Simulation summary

Formula & Space group & System & Functional & Remark & Result \\
\hline
clean Cu(100) single-crystal surface & - & ordered monolayer of the thiol C11H24S (R-SH → RS* + ½ H2, R = undecyl), 4.51 molecules per square nanometre, with 2 in the computational cell & rev-vdW-DF2 & this kind of calculation missed its lab check; without the metal adatoms that real thiolates bind & monolayer thickness (from the uncoated surface's top atom to the molecules', not counting H) 13.5 Å \\
substitutional Cl on Al sites at the RuAl(110)/3C-SiC(111) interface (Si-terminated SiC) & - & 1 solute per 1.64 nm², 13:20 surface unit cell match, twist angle 16.1°, SiC strain 0.8% and -1.3% & DFT-r2SCAN & this method missed its lab check; an idealized interface, with no sites tried inside the SiC; the host has moments that may be an artifact & Rice-Wang change in the work of separation per solute atom (negative if embrittling) (solute on the RuAl fracture surface) -1.27 eV; change in the work of separation per area (solute on the RuAl fracture surface) -0.12 J/m² \\
SiH4 on acac-precovered Ru(0001) (2.5 acac/nm²) & - & 1.59 nm² cell, acac: acetylacetonate & rev-vdW-DF2 & an adsorbed state may be short-lived; only a state on top of the layer, and a chemisorbed one may have been missed; it may split as it lands & net Bader charge on the adsorbate 0.01 e; work function change on adsorption 0.09 eV; highest harmonic wavenumber of the adsorbate 2193 cm-1 \\
amorphous In-Ga-Zn-O (In:Ga:Zn = 1:3:6) & - & O atom (neighbours Zn at 1.90 Å (which has 4 O), Zn at 1.97 Å (4 O), Zn at 2.00 Å (4 O), Zn at 2.09 Å (5 O); 3.06 Å from the defect) at an O vacancy holding one H (charge -1; as H on metal; the missing O was bonded to 2 Ga and 2 Zn; nearest metals Ga at 1.3 Å, Zn at 1.8 Å, Zn at 2.0 Å, Zn at 3.1 Å and Ga at 3.6 Å) & LAK on r2SCAN geometries & such values missed their lab check; a learned potential made the glass; metals trap two of the electrons, and in HSE06 such forms are almost never as stable as charge +1; includes a lasting rearrangement of the glass & quadrupole coupling C_Q of ¹⁷O 1.98 MHz; field-gradient asymmetry η 0.15 \\
silanol-terminated SiO2 (α-cristobalite, (101) face) with 4.9 single ≡Si–OH sites per nm² & - & N atom (in CH5AlN; bonded to 2 H and Al; accepting an H bond from O) of the adsorbed product of the step O-AlMe2* + NH3 → O-AlMe(NH2)* + CH4 (earlier: AlMe3 monomer binds at O-H and loses Me as CH4), 0.61 nm⁻² coverage & PBEsol ΔSCF on r2SCAN+rVV10 geometries & its lab check passed, but had no case like this; the product may have lower forms & core-level N 1s binding energy (from the vacuum level of the adsorbate-free surface, calibrated to one measured line) 404.01 eV \\
CHNH2(a) → NH2(a) + CH(a) on fluorine-precovered iridium (111) at 9.7 F nm⁻² & - & periodic surface cell of 1.03 square nanometres & harmonic transition-state theory on r2SCAN+rVV10//rev-vdW-DF2 & the same calculation in rev-vdW-DF2 missed its lab check on clean surfaces' barriers & log10 of the forward rate constant in s⁻¹ (200 °C) -1.4; log10 of the forward rate constant in s⁻¹ (300 °C) 1.2; log10 of the forward rate constant in s⁻¹ (400 °C) 3.1; log10 of the backward rate constant in s⁻¹ (300 °C, per site at unit coverages) 3.6 \\
antipolar orthorhombic (Pbca) Hf0.5Zr0.5O2 with Ge on 6.25% of the cation sites & - & clamped to the polar phase's (111) plane at -3% biaxial strain, in its own lowest orientation, one quasi-random Hf15Zr15Ge2O64 cell & DFT-PBEsol & not checked against measurements & shortest edge of the pseudocubic cell 4.951 Å; middle edge of the pseudocubic cell 4.997 Å; longest edge of the pseudocubic cell 5.174 Å \\
bare C54-phase TiSi2(001) & - & reaction HfCl4 → HfCl3* + Cl* at a full inhibitor layer of acetylacetone (enol) (bound by Hacac → C5H7O2* + H*; 2.6 per nm²), 1.57 nm² periodic slab model & r2SCAN+rVV10 & not checked against measurements; other bonds change too; the inhibitors move aside, over an unknown barrier; the slab has a lower form & reaction energy (from the separated reactants to the adsorbed products) -0.03 eV \\
the gas-phase reaction Sb(vinyl)3 → Sb(vinyl)2 + vinyl & - & - & CCSD(T)//PBE0-D3(BJ) & not checked against measurements & bond dissociation enthalpy at 298 K 267.9 kJ/mol \\
amorphous HfOF2 & - & reaction Hf(CH3)4* → Hf vacancy + Hf(CH3)4(g) at a top Hf atom (originally bonded to 6 F), 1.39 nm² cell & rev-vdW-DF2//r2SCAN+rVV10 & not checked against measurements; one site of one small amorphous model & desorption energy of the etch product 1.83 eV \\
F_Ni in FM Ni(111) (site depth 2.0 Å) & - & - & rev-vdW-DF2 & this method missed its lab check on pure metals & substitution energy (F taken from gaseous HF minus ½ H2, Ni returned to ferromagnetic solid Ni) 2.89 eV; segregation energy (from the like site 4.0 Å deep, negative if this site is favored) -0.14 eV \\
interstitial F in amorphous InGaZnO4 (cooling rate of 3 × 10¹² K/s) & - & fluoride site at q = -1, F–In bond lengths 2.15, 2.24 and 2.29 Å, EF at the CBM, referenced to ½F2 & DFT-r2SCAN & a learned potential made the glass; not checked against measurements; one site in one model & formation energy (charge -1) -3.21 eV \\
ML α-In2Se3 & - & biaxial strain: -2%, starting geometry for relaxation: polar, metal coordination: 4 (bottom), 6 (top) & r2SCAN+rVV10 & not checked against measurements; another form is lower than the polar one & shortest In-Se distance (In with 4 neighbors) 2.51 Å; longest In-Se distance (In with 4 neighbors) 2.62 Å; shortest In-Se distance (In with 6 neighbors) 2.65 Å; longest In-Se distance (In with 6 neighbors) 2.85 Å \\
HF-induced Zr–N bond rupture in the oxidized zirconium nitride surface model Zr(OH)3-NH2 under aqueous conditions & - & with 3 extra explicit water molecules and 1 M etchant, route where the new group first attaches to the metal & ωB97M-V/SMD//B3LYP-D4 & this method missed its lab check; includes the metal's uptake of water; the metal may hold too few waters & electronic energy of the reactant complex relative to the separated reactants -166.7 kJ/mol; electronic energy of the first transition state relative to the separated reactants (Zr-F forms) -137.9 kJ/mol; electronic energy of the intermediate relative to the separated reactants (with the bond whole and a new group other than water on the metal) -200.4 kJ/mol; electronic energy of the second transition state relative to the separated reactants (Zr-N breaks) -151.0 kJ/mol; electronic energy of the product complex relative to the separated reactants -192.2 kJ/mol \\
Al1 Hf2 & I4/mcm & structure optimized with r2SCAN & HSE06 + Boltzmann transport with a constant mean free path & the same calculation in r2SCAN missed its lab check; so anisotropic that a polycrystal's value can lie far from the mean & apparent carrier density from the size of the mean Hall coefficient at 295 K 2.51 ×10²² cm⁻³; Hall mobility at 295 K per nm of mean free path 1.75 cm²/(V s) \\
beta-silicon carbide & - & Cr replacing Si (CrSi), +2 charge state, excluding phonon scattering by free carriers & HSE06 (partly with r2SCAN force constants) + T-matrix and Boltzmann transport & the same calculation in r2SCAN missed its lab check on dopants that give free carriers; the defect's scattering is probably a little low; may not be converged in the phonon mesh; from a small supercell, whose images affect the defect strongly & threshold defect concentration (lowering the lattice thermal conductivity at 300 K by 10%) 7.3e+18 cm⁻³; threshold defect concentration (lowering the lattice thermal conductivity at 300 K by 50%) 1.3e+20 cm⁻³ \\
surface reaction CH3C(CH)NC(CH3)N_ads → CH3C(CH)N_ads + CH3CN_ads at the Al/Ni-terminated (110) surface of NiAl & - & - & optB88-vdW//rev-vdW-DF2 & the same calculation in rev-vdW-DF2 missed its lab check & activation barrier from the adsorbed reactant 1.34 eV \\
N on O's site in amorphous In-Ga-Zn oxide (In:Ga:Zn = 2:3:1) & - & charge -1, as a nitride ion, with N bonded to Ga at 1.86 Å, Ga at 1.95 Å, In at 2.16 Å, In at 2.24 Å & DFT-r2SCAN & a learned potential made the glass & highest harmonic wavenumber of the defect's atoms, with the host held 731 cm-1; Bader charge of that N -1.61 e \\
wurtzite GaN & P63mc & Mg on Ga's site next to interstitial F, charge -2, atom: Mg with 1 F at 1.88 Å and 4 N at 2.05 to 2.14 Å, part of the defect & PBEsol ΔSCF on r2SCAN geometries & such values missed their lab check, which had only other elements; the frozen core may make Mg's shifts 10 to 20% too large & core-level Mg 2p binding-energy shift (relative to Mg on Ga's site at charge -1) -0.32 eV \\
HF/H3O⁺-mediated cleavage of the Zr–N bond in aqueous solution (oxidised zirconium nitride surface modelled as a Zr(OH)3-NH2 cluster) & - & extra explicit H2O: 3, etchant: 1 mol/L, preassociated, pathway: metal binds incoming ligand first & ωB97M-V/C-PCM//B3LYP-D4 & this method missed its lab check; the metal has fewer neighbors than in many solids, so may react far more easily than its film; the metal may hold too few waters; ωB97M-V's barriers on metals are below measured ones & Gibbs energy barrier at 25 °C (largest rise from the reactants or any minimum reached first) 52.7 kJ/mol; log10 of the Eyring rate per bond in s⁻¹ (25 °C, 1 mol/L of preassociated etchant) 3.6 \\
an isolated pair of neutral Ti and Tl atoms & - & lowest electronic state found, relative to the separate atoms & scalar-relativistic CCSD(T) & not checked against measurements; lacks spin-orbit coupling, which matters here & interaction energy (1.1 Å apart) 121.1 eV; interaction energy (1.2 Å apart) 81.52 eV; interaction energy (1.3 Å apart) 55.40 eV; interaction energy (1.4 Å apart) 37.95 eV; interaction energy (1.5 Å apart) 26.13 eV; interaction energy (1.6 Å apart) 18.06 eV \\
Ba(H3SiO4)(H2O)7⁺ (aq) & - & dodecahedral, singlet, ligand bound by 1 OH, protonated at O ×2 and coordinated O; ligand, in any protonation state: silicate & B3LYP-D4/C-PCM with no outer waters & - & bond length from Ba to the ligand's OH 2.882 Å; shortest bond length from Ba to water 2.793 Å; longest bond length from Ba to water 2.873 Å \\
NH2⁺ + Rh(NH2) + 2e⁻ fragmentation channel of gas-phase Rh(NH2)2 under electron impact & - & - & r2SCAN-D4//ωB97X-D3(BJ) & not checked against measurements & thermochemical threshold energy at 0 K 13.99 eV \\
fluorinated monoclinic ZrO2 (001) surface with 7.5 F in bridging sites per nm², after 1.9 HF per nm² adsorbed & - & in-plane supercell area: 1.07 nm2 & r2SCAN+rVV10 & - & number of broken back bonds in the cell 0.0 \\
Ti-substituted InGaZnO4 (R3m, 25% of the Zn sublattice, 3.1×10²¹ cm⁻³) & - & gallium and zinc occupying different crystal layers, neutral dopant superlattice, r2SCAN cell parameters of the undoped host, SOC excluded & DFT-r2SCAN & not checked against measurements; dopant states pin the Fermi level, so the carrier count is an estimate; the valence band edge is ill-defined & shift on doping of the fourth-lowest level into which the valence band edge splits (majority spin) -0.445 eV; spectral weight of the fourth-lowest level into which the valence band edge splits (majority spin) 37 %; shift on doping of the fifth-lowest level into which the valence band edge splits (majority spin) 5.134 eV; spectral weight of the fifth-lowest level into which the valence band edge splits (majority spin) 19 % \\
gaseous GeHMe2 & - & name: hydridodimethylgermanium & ωB97M-V//ωB97X-D3(BJ) & not checked against measurements & vertical ionization energy 7.62 eV; adiabatic ionization energy 6.69 eV; vertical electron affinity 0.56 eV; adiabatic electron affinity 1.27 eV; anion vertical detachment energy 1.78 eV \\
diamond-cubic germanium & - & Zn substitutional (ZnGe), 1E20 defects/cc, defect charge -2, free-carrier scattering off & r2SCAN + T-matrix and Boltzmann transport & this method missed its lab check on dopants that give free carriers & lattice thermal conductivity at 200 K 68.1 W/(m K); lattice thermal conductivity at 400 K 35.7 W/(m K); lattice thermal conductivity at 600 K 24.1 W/(m K) \\
gas-phase dissociation SnH2(vinyl) → SnH2 + C2H3 & - & - & ωB97M-V//ωB97X-D3(BJ) & not checked against measurements & bond dissociation energy at 0 K 2.07 eV \\
amorphous In-Ga-Zn oxide (In:Ga:Zn = 2:1:2) & - & O atom (neighbours Zn at 1.97 Å (which has 4 O), Zn at 2.04 Å (5 O), In at 2.11 Å (5 O), In at 2.18 Å (6 O)), defect-free, quenched sample 4, 1 eV broadening, energy scale calibrated to ZnO's measured peak & r2SCAN with a full core hole & not checked against measurements; a learned potential made the glass & peak cross-section of the O K-edge absorption (1st of 2 peaks) 1.22 Mb; peak cross-section of the O K-edge absorption (2nd of 2 peaks) 0.87 Mb \\
MoCl2⁺ + F + 2e⁻ channel in electron ionization of gaseous MoFCl2 & - & - & ωB97M-V//ωB97X-D3(BJ) & not checked against measurements & thermochemical threshold energy at 0 K 13.91 eV \\
hydrogen-passivated (2×1) reconstruction of the silicon (001) surface, outside the reaction site & - & reaction BCl3(g) → BCl2* + Cl* (dissociative adsorption; BCl2 goes to the Ge atom and Cl to the Si atom) at neighbouring atoms of two dimers in one row (bare Si and bare Ge), 2.36 nm² simulation cell & rev-vdW-DF2//r2SCAN+rVV10 & not checked against measurements & reaction energy (from the separated reactants to the product) -2.22 eV \\
gas-phase reaction ZrCl3(iPr-amd) → ZrCl3 + iPr-amd & - & iPr-amd: N,N'-diisopropylacetamidinato & a collision-limit estimate on CCSD(T)//PBE0-D3(BJ) & not checked against measurements & log10 of an upper bound on the high-pressure rate constant in s⁻¹ (200 °C) -32.0; log10 of an upper bound on the high-pressure rate constant in s⁻¹ (300 °C) -22.9; log10 of an upper bound on the high-pressure rate constant in s⁻¹ (400 °C) -16.5 \\